monoclinic hafnium(IV) oxide (#14), iron on the hafnium site, μ_tot(q = -1) = 5 μB, μ_tot(q = -2) = 4 μB / HSE (remark: the host also self-traps holes; such energies were too low in their lab check) / Eem for hole capture at q = -2 (vertical, if radiative) 2.62 eV / E_opt (vertical), hole photoionization to the valence band from charge -1 4.50 eV